Calculated properties

r²SCAN+U+rVV10 predicts that monoclinic TlYCrCl$_{6}$ (space group C2) has a local magnetic moment on Cr of 3.46 μB.
r2SCAN predicts that triclinic Na$_{8}$CmO$_{6}$ (space group P$\bar{1}$) has an effective mass of electrons of 5.10 mₑ.